GeSSe [P2/m], 2D sheet, 2-layer stack
functional: PBE+D3(BJ)
density of states within about 0.2 eV of the Fermi energy: 0.127 states/eV per atom

Al2AsSb [R3m]
functional: PET-OMAD-S (machine-learned potential)
G_VRH: 31.26 GPa
aggregate Young's modulus Y (VRH): 79.21 GPa
stiffness matrix element C11: 102.3 GPa
stiffness matrix element C12: 33.62 GPa
stiffness matrix element C13: 31.58 GPa
stiffness matrix element C33: 112.2 GPa

Au2O3 [Fdd2], (010) surface, 9.6 Å film
functional: DFT-PBEsol
mean NN distance: 1.973 Å
film thickness measured between the outermost atomic centers: 8.396 Å
shortest interatomic distance d_min: 1.946 Å

Sn3SSe5 [P31m], 2D sheet, 2-layer stack
functional: PET-OMat-S+D3(BJ) (machine-learned potential)
cleavage energy E_cl: 0.4 J/m^2

InYTe2Cl2 [Pc]
functional: PBE+D3(BJ)
harmonic mean of the directional hole effective masses: 0.743 mₑ

Fe2TeS3 [Pm]
functional: DFT-PBE
remark: doubtful: it includes the strain energy of another functional's geometry
formation enthalpy: -0.3 eV atom⁻¹

Al4As2PSb [Pm]
functional: PET-MAD-S 1.6 (machine-learned potential)
B_0: 65 GPa

Zn3MgO4 [P3m1], (11-20) surface plane, d_slab = 8.1 Å
functional: HSE03
EA: 3.8 eV

NiPt2Ti3Ge3 [I-4m2], (100) surface plane, d_slab = 4.1 Å
functional: DFT-PBE
work function φ: 4.4 eV

AuAg3Cs4O4 [Fmm2]
functional: DFT-PBE
effective mass of electrons: 0.37 mₑ

rutile-type CrO2, vanadium-for-chromium substitution, 1/8 substitution
functional: DFT-PBEsol
a: 4.417 Å
unit cell dimension c: 2.877 Å
average distance from the impurity site to the 6 nearest atoms: 1.876 Å
change in cell volume per atom: 0.598 %

MgSiAsP [I212121]
functional: r2SCAN+rVV10
harmonic mean of the directional hole effective masses: 0.309 mₑ
G_VRH: 34.19 GPa
aggregate Young's modulus Y (VRH): 88.76 GPa
highest zone-center phonon frequency of the computed cell: 468.7 cm⁻¹
mixing enthalpy with respect to I-42d MgSiP2 and I-42d MgSiAs2: 4.645 meV per atom
Hill-averaged Poisson ratio: 0.298